Calculated properties

| crystal | case | theory | remark | lowest segregation energy E_seg,min with respect to the most stable solute site in bulk Ru (negative if bound) [eV] |
|---|---|---|---|---|
| Ti at the (11-23)[1-100] symmetric tilt grain boundary in hcp Ru | 1.21 solute atoms per nm² | DFT-r2SCAN | this method missed its lab check | -0.82 |